Simulation summary

ZrHfN$_2$ (space group No. 164), at the lattice parameters of HfMoN$_2$ / DFT-r2SCAN / average DOS within approximately ±0.2 eV of the Fermi level 0.414 states/eV per atom / ⟨v$_F$⟩ 4.615 10⁵ m/s
Ge$_2$Sb$_2$Te, atomically thin sheet / DFT-PBEsol (remark: doubtful) / average DOS within approximately ±0.2 eV of the Fermi level 0.492 states/eV per atom
WZrC$_2$ (space group No. 25) / DFT-PBE / average DOS within approximately ±0.2 eV of the Fermi level 0.775 states/eV per atom / ⟨v$_F$⟩ 2.868 10⁵ m/s
Pd4Bi3Sb (space group P-6m2) / DFT-r2SCAN / average DOS within approximately ±0.2 eV of the Fermi level 0.461 states/eV per atom